Ru(0001), with a quarter layer of O in hcp hollows (2×2), C atom (bonded to 3 H and N; C-N 1.40 Å; one of 3 alike) of intact adsorbed Al(NMe2)3, coverage 0.99 per nm² | PBEsol ΔSCF on r2SCAN+rVV10 geometries (remark: its lab check passed, but had no case like this) | C 1s core-level binding energy (CLBE, Fermi-level reference, aligned to one measured peak): 284.97 eV
Al(CH₃CH(CH₂)CH₃)2(Me-amd)/Al₃Sc(111) (Al/Sc-terminated), Me-amd: N,N'-dimethylacetamidinate | rev-vdW-DF2 | nearest-neighbour distance from adsorbate Al to surface Al: 2.84 Å | smallest bond length between Al of the adsorbate and Sc of the surface: 3.10 Å | smallest bond length between N of the adsorbate and Al of the surface: 2.01 Å | smallest bond length between N of the adsorbate and Sc of the surface: 2.43 Å | max. Al-C bond length (adsorbate): 2.03 Å | longest intra-adsorbate C-C bond length: 1.54 Å
low-density a-InGaZnO₄ model with ρ = 4.75 g·cm⁻³, O atom (of a hydroxyl; neighbours Ga at 1.93 Å (which has 4 O), Zn at 2.18 Å (4 O); H at 0.975 Å; 0.98 Å from the defect) at interstitial H (charge +1; as a hydroxyl; nearest metals Ga at 2.4 Å, Zn at 2.5 Å, Zn at 2.7 Å, Zn at 2.7 Å and Zn at 3.2 Å), spectrum broadened by 1 eV, photon energies calibrated using the experimental ZnO peak | r2SCAN with a full core hole (remark: not checked against measurements; a learned potential made the glass) | absolute height of the 1st of 2 peaks in the oxygen K-edge absorption spectrum: 1.46 Mb | oxygen K-edge photoabsorption cross section at peak 2 of 2: 1.22 Mb
sinoite (disilicon dinitride oxide), fluorine-vacancy pair (F_O–V_O), charge +1, atom: Si with 3 N at 1.68 Å and 1 F at 1.79 Å, 1.8 Å from the defect | HSE06 ΔSCF on r2SCAN geometries (remark: such values missed their lab check; the frozen core may make Si's shifts 10 to 20% too large) | ΔBE(Si 2p) vs. defect-free bulk: 1.47 eV
iridium (Ir) (space group Fm3̄m, No. 225), free-standing [110] nanowire (d = 1.69 nm), periodic cell containing 43 atoms | RPBE on rescaled r2SCAN geometries (remark: this method missed its lab check on elements' work functions) | work function Φ: 5.17 eV
amorphous indium gallium zinc oxide with an atomic ratio of In:Ga:Zn = 1:1:4, 48 Zn atoms, undefected host, quenched structure no. 4 | r2SCAN meta-GGA (remark: not checked against measurements; a learned potential made the glass) | width (standard deviation) of the distribution of initial-state 1s shifts over zinc atoms: 0.34 eV | initial-state min(E_B) − ⟨E_B⟩ for Zn 1s: -0.53 eV | max. initial-state Zn 1s BE shift (vs. the mean of these Zn atoms): 0.83 eV
gaseous GaF2Cl, name: chlorodifluorogallium | ωB97M-V without VV10//ωB97X-D3(BJ) (remark: not checked against measurements) | mean electronic polarisability at zero frequency: 5.74 Å3
ligand exchange between [B(OH)₄]⁻ and C₂H₅NO₂ yielding [B(C₂H₄NO₂)(OH)₃]⁻ and H₂O in aqueous solution, ligand, in any protonation state: glycinate | LC-ωPBE-D3(BJ)/SMD//B3LYP-D4 with no outer waters (remark: not checked against measurements, and ωB97M-V/SMD's mean absolute error on binding constants is 8.1 log units) | base-10 logarithm of the equilibrium constant at 25 °C: 0.4
the gas-phase dissociative electron attachment e⁻ + Ru(EtCp)(dmpd) → Ru(dmpd)⁻ + EtCp, dmpd: 2,4-dimethylpentadienyl | PBE0-D3(BJ)//ωB97X-D3(BJ) (remark: not checked against measurements) | thermochemical threshold at 0 K: 4.69 eV
amorphous In-Ga-Zn oxide (In:Ga:Zn = 5:1:3), Ga atom (bonded to 4 O; 2.97 Å from the defect) at interstitial H (charge -1; as H on metal; nearest metals Zn at 1.6 Å, Zn at 1.7 Å, Zn at 2.9 Å, In at 2.9 Å and Ga at 3.0 Å) | r2SCAN meta-GGA (remark: such values missed their lab check; a learned potential made the glass; usually not the lowest form at this charge) | quadrupole interaction constant C_Q of the ⁷¹Ga nucleus: 15.4 MHz | quadrupole asymmetry parameter η: 0.83
wurtzite gallium nitride (space group P6₃mc, No. 186), gold on the gallium site (Au_Ga), net spin moment: 2 μB for charge 0, 1 μB for charge -1 | DD-r2SCAN (remark: such values missed their lab check) | luminescence band width at 0 K for capture of an electron by the defect with charge 0: 0.32 eV | emission bandwidth at 0 K for hole capture by a center of charge -1: 0.31 eV
aqueous equilibrium [AsO2(OH)2]⁻ + C2H5NO2 + H2O ⇌ [As(C2H4NO2)(OH)5]⁻, ligand, in any protonation state: glycinate | ωB97M-V/SMD//B3LYP-D4 with 12 explicit outer waters plus a DLPNO-CCSD(T) correction found without them (remark: not checked against measurements, and ωB97M-V/SMD's mean absolute error on binding constants is 1.8 log units) | base-10 logarithm of the equilibrium constant at 25 °C: -15.1
AlMe3 adsorbed on amorphous HfO2 with 6.7 F per nm², coverage 0.84 per nm², intact | r2SCAN+rVV10 (remark: not checked against measurements; one small patch, and a learned potential made the glass; the surface is metastable, as it has a lower form) | adsorption energy with respect to half a free trimethylaluminum dimer: -1.18 eV
HfCl4 adsorbed on AlN(0001), with OH on three in four of the top Al atoms and H2O on the rest, coverage 1.00 per nm², reacted: split into HfCl3 (on O) and Cl (unbound), 1 Hf-Cl bond opened | RPBE-D3//r2SCAN+rVV10 (remark: not checked against measurements; the slab has an unscreened polarization field; the surface is metastable, as it has a lower form; other products may be lower) | reactive adsorption energy relative to the gas-phase molecule (negative = exothermic): -1.82 eV
aluminum (Al) (space group Fm3̄m, No. 225), substitutional Ru (Al site) at the 1/2⟨110⟩ dislocation of edge character, 1/2⟨110⟩(111) slip system, dislocation line along ⟨112⟩, one defect every 9.8 Å along the dislocation | r2SCAN on PBEsol geometries (remark: this method missed its lab check) | defect–dislocation interaction energy, with attraction counted as positive: 0.18 eV
amorphous indium zinc oxide with an atomic In:Zn ratio of 5:1, O atom (bonded to 3 In and 1 Zn; 2.82 Å from the defect) at an O vacancy holding one H (charge +1; as H on metal; the missing O was bonded to 4 In; nearest metals In at 2.2 Å, In at 2.3 Å, In at 2.5 Å, In at 2.7 Å and Zn at 2.9 Å) | HSE06 on r2SCAN geometries (remark: such values missed their lab check; a learned potential made the glass; the sign means little, as η is near 1) | ¹⁷O NMR quadrupolar coupling parameter C_Q: -2.04 MHz
gas-phase dissociative ionization e⁻ + AlMe2(OAc) → AlMe(OAc) + CH3⁺ + 2 e⁻ | B2GP-PLYP-D3(BJ)//ωB97X-D3(BJ) (remark: not checked against measurements) | thermochemical threshold at 0 K: 13.41 eV
amorphous indium gallium zinc oxide with an atomic ratio of In:Ga:Zn = 5:1:6, Zn atom (bonded to 4 O; 3.93 Å from the defect) at an O vacancy (charge 0; the missing O was bonded to 1 In, 1 Ga and 2 Zn; nearest metals Ga at 1.5 Å, In at 2.0 Å, Zn at 2.1 Å, Zn at 2.8 Å and Zn at 2.9 Å) | LAK on r2SCAN geometries (remark: such values missed their lab check; a learned potential made the glass) | zinc-67 quadrupolar coupling C_Q: 22.9 MHz
unsupported (100) thin film of β-phase (C2/m) Ga₂O₃ with a thickness of 6 cation layers, hkl for a 12.2 × 3.0 × 5.8 Å cell, 2×1 in-plane cell, +2 H₂O per face per 35 Å² | r2SCAN+rVV10 (remark: this method missed its lab check) | γ_surf (mean of both faces, relative to the crystal and free H2O at 0 K): 0.14 J/m2 | adsorption energy per H₂O relative to the bare film (negative if favorable): -0.829 eV
gas-phase reaction Zn(NMe2) → Zn + NMe2 | CCSD(T)//PBE0-D3(BJ) (remark: not checked against measurements) | bond dissociation enthalpy (BDE) at 298 K: 49.9 kJ mol⁻¹
gaseous V(NMe2), name: (dimethylamido)vanadium | ωB97M-V//ωB97X-D3(BJ) (remark: not checked against measurements) | ionization energy without geometry relaxation: 6.18 eV | first adiabatic ionization energy: 6.08 eV | vertical electron affinity (VEA): 0.59 eV | adiabatic electron affinity EA_ad: 0.66 eV | anion vertical electron detachment energy (VEDE): 0.67 eV
gas-phase fragmentation reaction [SnH₃(OH)]⁺ → [OH]⁺ + SnH₃ | ωB97M-V//ωB97X-D3(BJ) (remark: not checked against measurements) | dissociation energy (T = 0 K): 6.56 eV
tantalum trialuminide (TaAl₃) (space group I4/mmm, No. 139), (110) face, D022 structure, 16.3 Å slab, relaxed in the 1×1 cell, cut between atomic planes 1.36 Å apart, with Al outermost on one side and Ta and Al on the other, on the side cut with Al outermost, for the Ta atom 1.23 Å below the outermost atom | r2SCAN meta-GGA | atomic displacement along the outward surface normal from the bulk-truncated position: 0.01 Å | displacement parallel to the surface from the ideal bulk site: 0.00 Å | partial charge from Bader analysis: -0.84 e | minimum Ta-Al distance: 2.716 Å
first transition state in the aqueous oxidation of the Ge-H bond of GeH(GeH3)F-H (a cluster model of germanium) by H2O2, 3 further explicit waters, etchant at 1 mol/L, multistep oxidation; at this point: Ge-O forms and 2 H transfers | B3LYP-D4/C-PCM | interatomic distance r(Ge-H) for the bond to the departing group: 1.538 Å | magnitude of the imaginary wavenumber: 443 cm⁻¹ | Ge···O distance for the bond being formed: 2.048 Å | ∠(forming bond, bond to LG): 95 °
bare W(110), reaction Hf(NMe2)4 → C8H23HfN4* + H* (by C-H scission; Hf(NMe2)4 = tetrakis(dimethylamido)hafnium) at a full inhibitor layer of butanethiol (bound by BuSH → C4H9* + S* + ½ H2; 2.7 per nm²), 1.48 nm² cell | r2SCAN+rVV10 (remark: not checked against measurements) | apparent barrier (transition state vs. separated reactants): -0.08 eV | E_a from the adsorbed state: 0.81 eV | ΔE_TS = E_TS(with inhibitor) − E_TS(without inhibitor), best site on each surface: 3.53 eV | reaction energy before product desorption, relative to the separated reactants: -0.42 eV
gaseous SiClBr2I⁺, doublet, cation of: dibromochloroiodosilane | ωB97X-D3(BJ) | Si partial atomic charge (Hirshfeld): 0.32 e | Cl partial atomic charge (Hirshfeld): 0.03 e | minimum Hirshfeld charge on a single Br atom: 0.09 e | highest q_Hirshfeld among the Br atoms: 0.15 e | I partial atomic charge (Hirshfeld): 0.41 e | Hirshfeld spin population ρ_spin(Si): 0.01
bixbyite indium oxide, zinc on the indium site (Zn_In), charge +1, spin 1, on the In site with 6 O at a mean 2.19 Å, about C2 symmetry, nucleus: Zn with 4 O at 1.97 to 2.11 Å, part of the defect, 2.6 Å from the atom with the most spin | PBEsol on HSE06 geometries (remark: a lower, rearranged state exists; the isotropic part lacks core polarization) | a_iso(⁶⁷Zn): -14.3 MHz | axial component (A∥ − A_iso)/2 of the ⁶⁷Zn hyperfine tensor: -1.50 MHz
the transition state of the gas-phase silylation Ru(acac)2(CO)2 + Si2H6 → Ru(SiH3)(acac)(CO)2 + SiH3OC(CH3)(CHC(CH3)(O)), singlet path; acac: acetylacetonate | ωB97X-D3(BJ) | incipient Si–O bond distance: 2.56 Å | Si–O Mayer bond order (forming bond): 0.04
gaseous ZrClI⁻, doublet, anion of: chloroiodozirconium | r2SCAN-D4//ωB97X-D3(BJ) (remark: a ground state's spin is unsure) | electronic energy difference E(quartet) − E(doublet): -0.03 eV
B at the coincidence interface of Mo(110) with bcc Ta(110), one solute atom per 0.63 nm², matched at 9:8 surface cells, rotated by 19.5°, Ta strained by 1.1% and 1.1% | DFT (PBEsol) (remark: the same calculation in r2SCAN missed its lab check; an idealized interface, with no sites tried inside the Ta; an atom of the conductor has entered the other material) | ΔW_sep per solute atom (Rice-Wang), solute on the Ta fracture surface, negative for embrittlement: -1.15 eV
Ca-substituted perovskite SrTiO₃ (4 Ca on Sr sites per 8 formula units), one quasi-random cell, (001) film clamped to the lattice of SrVO3, space group Pm, pseudocubic axes a ≤ b, single domain at 0 K and fixed strain | r2SCAN+rVV10 with PBEsol's Born charges and ε∞ (remark: this method missed its lab check; the perovskite cell's tilts and polarity may come from its cation order; for one orientation of the dopants; the cell is polar, so this may be a frozen ferroelectric's response; omits the quantum motion that keeps real SrTiO3 non-polar) | directionally averaged static relative permittivity ε_r: 119 | total (electronic + ionic) out-of-plane dielectric constant: 62.5 | static relative permittivity along the a axis: 125 | static dielectric tensor component ε_bb: 170 | zero-frequency relative permittivity for E ∥ c: 62.5
amorphous indium gallium zinc oxide with an atomic ratio of In:Ga:Zn = 1:1:2, In atom (bonded to 6 O at 2.06 to 2.47 Å), undefected host, quenched structure no. 3 | LAK on r2SCAN geometries (remark: such values missed their lab check, which had only other elements; a learned potential made the glass; the sign means little, as η is near 1) | ¹¹⁵In C_Q: 212 MHz